Compound	Space group	Method	Result
Pd8NbMg2	C2/m	r2SCAN meta-GGA	mean Mg Bader volume 5.5 Å³; mean Nb Bader volume 12.7 Å³; mean Pd Bader volume 18.1 Å³
InDyBa3S6	R-3c	r2SCAN+rVV10	E(VB) − E(VB−1) 0.00 eV
C11H14O8	P21	r2SCAN+rVV10 shifted to the HSE06 gap	589 nm refractive index for polarization 39° off the c-axis 1.52; refractive index at 589 nm for light polarized at 29° to a 1.55; refractive index nb at 589 nm 1.61
KCo4(PO4)3	Pnnm	HSE06 hybrid DFT	calculated smallest direct gap 4.61 eV
CuTlSbSe3	P2_1/m	r2SCAN+rVV10	ε″ (interband, 3 eV) 16; ε″ (interband, 5 eV) 7.8
YB2C2	I4/mcm	r2SCAN meta-GGA	ε″ (interband, 0.5 eV) 1.2; ε″ (interband, 0.75 eV) 0.60; ε″ (interband, 1 eV) 0.54; ε″ (interband, 1.25 eV) 0.64; ε″ (interband, 1.5 eV) 1.1; ε″ (interband, 2 eV) 3.9
BiInCu	F-43m	r2SCAN meta-GGA	unscreened Drude plasma energy 7.76 eV; position of the lowest plasmon resonance 12.48 eV; plasmonic figure of merit −ε′/ε″ at 633 nm 0.93; total solar absorptance of an opaque surface 24 %; visible light transmission (VLT) through a 10 nm film 22 %; average interband ε₂ between 800 and 2500 nm 32
VCs3Cl7	P4/mbm	r2SCAN+U+rVV10	mh* (ab plane) 7.1 m_e; c-axis hole mass mh,c 2.8 m_e